Simulation summary

Task: estimate the r2SCAN with a full core hole result for an O atom (neighbours Zn at 1.96 Å (which has 4 O), Zn at 1.97 Å (4 O), Ga at 2.01 Å (5 O), In at 2.13 Å (5 O)) in a-InGaZnO (In:Ga:Zn = 1:3:6) (defect-free quenched configuration #5, spectral broadening 1 eV, measured ZnO peak used as the energy calibration standard) (remark: such values missed their lab check; a learned potential made the glass).
Answer: peak energy of the O K-edge absorption (5th of 5 peaks) 546.5 eV

Q: What does LAK with a full core hole on r2SCAN geometries give for an O atom (neighbours In at 2.05 Å (which has 5 O), In at 2.09 Å (6 O), In at 2.10 Å (4 O); 2.18 Å from the defect) at an O vacancy (charge +2; the missing O was bonded to 4 In; nearest metals In at 2.2 Å, In at 2.4 Å, In at 2.7 Å, In at 2.8 Å and In at 3.5 Å) in a-InGaZnO (In:Ga:Zn = 10:1:1) (broadening width 1 eV, energies corrected to reproduce the experimental peak in ZnO) (remark: such values missed their lab check; a learned potential made the glass)?
A: The peak energy of the O K-edge absorption (5th of 5 peaks) is 546.8 eV.

Task: estimate the LAK with a full core hole on r2SCAN geometries result for an O atom (neighbours In at 2.06 Å (which has 5 O), In at 2.09 Å (4 O), In at 2.14 Å (6 O); 3.53 Å from the defect) at an O vacancy (charge +2; the missing O was bonded to 3 In; nearest metals In at 2.5 Å, In at 2.6 Å, In at 2.9 Å, Ga at 3.1 Å and In at 3.2 Å) in amorphous In-Ga mixed oxide with a molar In-to-Ga ratio of 3:1 (broadening width 1 eV, energies corrected to reproduce the experimental peak in ZnO) (remark: such values missed their lab check; a learned potential made the glass; includes a lasting rearrangement of the glass).
Answer: peak energy of the O K-edge absorption (5th of 5 peaks) 546.5 eV

Task: estimate the r2SCAN with half a core hole result for an O atom (neighbours Ga at 1.83 Å (which has 5 O), Ga at 1.85 Å (5 O), In at 2.35 Å (7 O)) in a-InGaZnO (In:Ga:Zn = 1:4:1) (defect-free quenched configuration #5, spectral broadening 1 eV, measured ZnO peak used as the energy calibration standard) (remark: such values missed their lab check; a learned potential made the glass).
Answer: peak energy of the O K-edge absorption (5th of 5 peaks) 546.6 eV

Q: What does LAK with a full core hole on r2SCAN geometries give for an O atom (neighbours Zn at 2.02 Å (which has 4 O), Ga at 2.07 Å (5 O), Zn at 2.10 Å (4 O), In at 2.21 Å (5 O); 3.83 Å from the defect) at an O vacancy (charge +2; the missing O was bonded to 4 Zn; nearest metals Zn at 2.0 Å, Zn at 2.1 Å, Zn at 2.1 Å, Zn at 2.3 Å and Ga at 3.3 Å) in a-InGaZnO (In:Ga:Zn = 5:1:6) (broadening width 1 eV, energies corrected to reproduce the experimental peak in ZnO) (remark: such values missed their lab check; a learned potential made the glass)?
A: The peak energy of the O K-edge absorption (5th of 6 peaks) is 541.0 eV and the peak energy of the O K-edge absorption (6th of 6 peaks) is 546.0 eV.

Q: What does r2SCAN with half a core hole give for an O atom (neighbours Zn at 1.92 Å (which has 4 O), In at 2.05 Å (5 O), In at 2.12 Å (5 O); 2.5 Å from the defect) at an O vacancy (charge +2; the missing O was bonded to 3 In and 1 Zn; nearest metals In at 2.3 Å, In at 2.5 Å, In at 2.6 Å, In at 2.8 Å and Zn at 2.9 Å) in amorphous In-Zn mixed oxide with a molar In-to-Zn ratio of 2:1 (broadening width 1 eV, energies corrected to reproduce the experimental peak in ZnO) (remark: such values missed their lab check; a learned potential made the glass; includes a lasting rearrangement of the glass)?
A: The peak energy of the O K-edge absorption (5th of 5 peaks) is 545.4 eV.

Q: What does r2SCAN with a full core hole give for an O atom (neighbours In at 2.03 Å (which has 5 O), In at 2.09 Å (6 O), In at 2.12 Å (5 O)) in amorphous In-Ga mixed oxide with a molar In-to-Ga ratio of 1:1 (defect-free quenched configuration #5, spectral broadening 1 eV, measured ZnO peak used as the energy calibration standard) (remark: such values missed their lab check; a learned potential made the glass)?
A: The peak energy of the O K-edge absorption (5th of 5 peaks) is 546.6 eV.

Task: estimate the r2SCAN with a full core hole result for an O atom (neighbours Ga at 1.77 Å (which has 4 O), Ga at 1.78 Å (4 O); 2.84 Å from the defect) at an O vacancy (charge +2; the missing O was bonded to 3 Ga; nearest metals Ga at 2.2 Å, Ga at 2.4 Å, Ga at 2.5 Å, Ga at 2.5 Å and Ga at 2.8 Å) in amorphous Ga-Zn mixed oxide with a molar Ga-to-Zn ratio of 5:1 (broadening width 1 eV, energies corrected to reproduce the experimental peak in ZnO) (remark: such values missed their lab check; a learned potential made the glass; includes a lasting rearrangement of the glass).
Answer: peak energy of the O K-edge absorption (5th of 5 peaks) 545.5 eV

Q: What does r2SCAN with half a core hole give for an O atom (neighbours Ga at 1.87 Å (which has 4 O), In at 2.13 Å (6 O), In at 2.16 Å (5 O)) in a-InGaZnO (In:Ga:Zn = 4:2:3) (defect-free quenched configuration #6, spectral broadening 1 eV, measured ZnO peak used as the energy calibration standard) (remark: such values missed their lab check; a learned potential made the glass)?
A: The peak energy of the O K-edge absorption (5th of 6 peaks) is 543.2 eV and the peak energy of the O K-edge absorption (6th of 6 peaks) is 545.3 eV.

Task: estimate the r2SCAN with a full core hole result for an O atom (neighbours Ga at 1.84 Å (which has 4 O), Ga at 1.85 Å (5 O), In at 2.24 Å (5 O)) in amorphous In-Ga mixed oxide with a molar In-to-Ga ratio of 1:5 (defect-free quenched configuration #3, spectral broadening 1 eV, measured ZnO peak used as the energy calibration standard) (remark: such values missed their lab check; a learned potential made the glass).
Answer: peak energy of the O K-edge absorption (5th of 5 peaks) 544.8 eV

Q: What does LAK with a full core hole on r2SCAN geometries give for an O atom (neighbours Zn at 1.93 Å (which has 4 O), Zn at 1.94 Å (3 O), Zn at 1.98 Å (4 O), In at 2.34 Å (6 O)) in amorphous InGaZnO4 quenched at 270 K/ps (defect-free quenched configuration #6, spectral broadening 1 eV, measured ZnO peak used as the energy calibration standard) (remark: such values missed their lab check; a learned potential made the glass)?
A: The peak energy of the O K-edge absorption (5th of 5 peaks) is 546.3 eV.

Task: estimate the r2SCAN with a full core hole result for an O atom (neighbours Ga at 1.88 Å (which has 5 O), In at 2.06 Å (6 O), In at 2.17 Å (6 O); 3.12 Å from the defect) at an O vacancy (charge 0; the missing O was bonded to 3 Ga; nearest metals Ga at 1.5 Å, Ga at 1.5 Å, Ga at 2.4 Å, Ga at 3.0 Å and Ga at 3.0 Å) in amorphous In-Ga oxide (In:Ga = 1:2) (1 eV broadening, energy scale calibrated to ZnO's measured peak) (remark: such values missed their lab check; a learned potential made the glass).
Answer: peak energy of the O K-edge absorption (5th of 5 peaks) 546.1 eV